Crystal; Symmetry; System; Functional; Remark; Result
Cu2STe; P4mm; Sb substituting for S, 6.25% Sb; r2SCAN+D4; -; electronic DOS in a window of about ±0.4 eV centered on the Fermi energy 0.514 states/eV per atom
trigonal InN6Sc5; P-3m1, No. 164; In-site Sn (SnIn), substitution level 1/4; DFT (LDA); doubtful; ΔE_sub -0.2 eV
orthorhombic ordered Hf0.5Ti0.5MoSi2; Pmm2, No. 25; Si-site Ge (GeSi) (next to 2 Hf, 3 Mo, 6 Si and 1 Ti), 25% Ge-doped; DFT-PBE; -; electronic DOS in a window of about ±0.4 eV centered on the Fermi energy 0.625 states/eV per atom
(0001)-oriented hexagonal CrN3Sr3 surface; P63/m, No. 176; 13.1-Å-thick slab; DFT-r2SCAN; doubtful: it includes the strain energy of another functional's geometry; γ_surf 0.7 J m-2
trigonal CsO8P2Sb; P-3, No. 147; O-site N (NO) (4-fold site), 12.5% N-doped; PBE0; -; "theoretical largest gap near EF 2.600 eV; theoretical gap between the highest occupied and lowest unoccupied levels 0.000 eV; total spin moment ms of the cell 1 μB; largest single-site spin moment (m_max) 0.625 μB"
orthorhombic BaBiSr; Imm2, No. 44; -; DFT-r2SCAN; doubtful: it includes the strain energy of another functional's geometry; ΔHf -0.9 eV/atom
monoclinic ordered Cd0.2Mg0.6Zn0.2O; Cm, No. 8; -; DFT-PBE; -; "mean separation ⟨d⟩ between zinc and its 4 closest neighbors 2.018 Å; mean separation ⟨d⟩ between magnesium and its 4 closest neighbors 1.996 Å"
ZrPtSi2; Pmn21; (100) surface, 4.1 Å film; DFT (LDA); -; electronic DOS in a window of about ±0.2 eV centered on the Fermi energy 0.459 states/eV per atom